Simulation summary

| crystal | symmetry | system | theory | average volume per atom [Å3/atom] |
|---|---|---|---|---|
| SnSi$_4$Ge$_5$ | I$\bar{4}$, tetragonal | uniaxial strain ∥ [001]: +0.5% | r²SCAN | 22.6 |